MnO₆Pd₂Pt (Cmmm, #65) (under biaxial strain of -0.75% in the (001) plane) was studied in PBEsol+DMFT, where its maximum dynamically screened moment of a d shell in the paramagnetic state equals 4.795 μB and its max. instantaneous d moment equals 4.816 μB.
Within PBEsol+DMFT, Ni5Ag (P4/mmm) is found to have a maximum dynamically screened moment of a d shell in the paramagnetic state of 0.381 μB, a max. instantaneous d moment of 1.042 μB and a quasiparticle mass enhancement of 2.464.
B2 FeSi (under biaxial strain of +2% in the (001) plane) was studied in PBEsol+DMFT, where its maximum dynamically screened moment of a d shell in the paramagnetic state equals 0.089 μB, its max. instantaneous d moment equals 1.570 μB and its quasiparticle mass enhancement equals 1.280.
Within PBEsol+DMFT, As₂La₂O₂PdZn (P-4m2, #115) (+2.4% (110) biaxial strain, out-of-plane dimension fixed) is found to have a maximum dynamically screened moment of a d shell in the paramagnetic state of 0.061 μB, a max. instantaneous d moment of 0.770 μB and a quasiparticle mass enhancement of 1.026.
LiO₃Ru (Pmmm, #47) was studied in PBEsol+DMFT, where its maximum dynamically screened moment of a d shell in the paramagnetic state equals 0.964 μB, its max. instantaneous d moment equals 1.880 μB and its quasiparticle mass enhancement equals 2.337.
Within PBEsol+DMFT, BaRh₂Sn (R-3m, #166) (uniaxial strain ε = -1.5% along [0001]) is found to have a maximum dynamically screened moment of a d shell in the paramagnetic state of 0.083 μB, a max. instantaneous d moment of 1.102 μB and a quasiparticle mass enhancement of 1.153.
Ni4Ag (Immm) was studied in PBEsol+DMFT, where its maximum dynamically screened moment of a d shell in the paramagnetic state equals 0.387 μB, its max. instantaneous d moment equals 1.037 μB and its quasiparticle mass enhancement equals 2.545.
Al₄Fe₆HfMn (C2/m, #12) was studied in PBEsol+DMFT, where its maximum dynamically screened moment of a d shell in the paramagnetic state equals 2.521 μB and its max. instantaneous d moment equals 2.951 μB.
Ni₂O₈V₂Zn (Cmce, #64) was studied in PBEsol+DMFT, where its maximum dynamically screened moment of a d shell in the paramagnetic state equals 1.841 μB and its max. instantaneous d moment equals 1.890 μB.
NiO₂Pd (R-3m, #166) (under biaxial strain of -0.5% in the (0001) plane) was studied in PBEsol+DMFT, where its maximum dynamically screened moment of a d shell in the paramagnetic state equals 1.034 μB, its max. instantaneous d moment equals 1.518 μB and its quasiparticle mass enhancement equals 2.966.
Within PBEsol+DMFT, Al₅PtTi (P4/mmm, #123) is found to have a maximum dynamically screened moment of a d shell in the paramagnetic state of 0.227 μB, a max. instantaneous d moment of 1.670 μB and a quasiparticle mass enhancement of 1.128.
Mn₇Pd (Fm-3m, #225) (under biaxial strain of -1% in the (001) plane) was studied in PBEsol+DMFT, where its maximum dynamically screened moment of a d shell in the paramagnetic state equals 1.056 μB, its max. instantaneous d moment equals 2.327 μB and its quasiparticle mass enhancement equals 2.342.
CuIn₄Ni (P4/mmm, #123) was studied in PBEsol+DMFT, where its maximum dynamically screened moment of a d shell in the paramagnetic state equals 0.044 μB, its max. instantaneous d moment equals 0.947 μB and its quasiparticle mass enhancement equals 1.073.
MoZn₃ (P4/mmm, #123) was studied in PBEsol+DMFT, where its maximum dynamically screened moment of a d shell in the paramagnetic state equals 0.136 μB, its max. instantaneous d moment equals 1.731 μB and its quasiparticle mass enhancement equals 1.085.
Mg₂O₄Pd (Cmmm, #65) was studied in PBEsol+DMFT, where its maximum dynamically screened moment of a d shell in the paramagnetic state equals 0.000 μB and its max. instantaneous d moment equals 1.098 μB.
GaPd₂Y (Fm-3m, #225) was studied in PBEsol+DMFT, where its maximum dynamically screened moment of a d shell in the paramagnetic state equals 0.000 μB, its max. instantaneous d moment equals 0.745 μB and its quasiparticle mass enhancement equals 1.012.
Hf3VN4 (Pmmm) was studied in PBEsol+DMFT, where its maximum dynamically screened moment of a d shell in the paramagnetic state equals 2.074 μB and its max. instantaneous d moment equals 2.483 μB.
Within PBEsol+DMFT, Mo₂NiRu₃ (P-6m2, #187) is found to have a maximum dynamically screened moment of a d shell in the paramagnetic state of 0.253 μB, a max. instantaneous d moment of 1.760 μB and a quasiparticle mass enhancement of 1.346.
Se₂V (R3m, #160) (pressure: 1 GPa) was studied in PBEsol+DMFT, where its maximum dynamically screened moment of a d shell in the paramagnetic state equals 0.570 μB, its max. instantaneous d moment equals 1.871 μB and its quasiparticle mass enhancement equals 1.579.
Co4N (Pm-3m) (+3% biaxial strain in the (111) plane, other dimensions held) was studied in PBEsol+DMFT, where its maximum dynamically screened moment of a d shell in the paramagnetic state equals 1.798 μB and its max. instantaneous d moment equals 1.949 μB.
Ni₄Ru (R-3m, #166) was studied in PBEsol+DMFT, where its maximum dynamically screened moment of a d shell in the paramagnetic state equals 0.330 μB, its max. instantaneous d moment equals 1.558 μB and its quasiparticle mass enhancement equals 2.077.
Within PBEsol+DMFT, Al₅CoTa (P4/mmm, #123) is found to have a maximum dynamically screened moment of a d shell in the paramagnetic state of 0.061 μB, a max. instantaneous d moment of 1.288 μB and a quasiparticle mass enhancement of 1.050.
Ir₂MnRuV₂ (I4mm, #107) was studied in PBEsol+DMFT, where its maximum dynamically screened moment of a d shell in the paramagnetic state equals 3.574 μB and its max. instantaneous d moment equals 3.733 μB.
B2 CoFe (Pm-3m, #221) was studied in PBEsol+DMFT, where its maximum dynamically screened moment of a d shell in the paramagnetic state equals 2.415 μB and its max. instantaneous d moment equals 2.681 μB.